{"formula": "*HCHO → *HCO + *H on PF₃*-precovered Ir(111), 2.9 PF₃* nm⁻²", "case": "cell cross-section 1.03 nm^2", "xc": "harmonic transition-state theory on RPBE//rev-vdW-DF2", "remark": "any barrier to entering the layer is left out; the saddle is mainly another motion than the bond's breaking", "common logarithm of the reaction probability per surface collision from the gas phase at 300 °C, layer blocking not included": -3.8}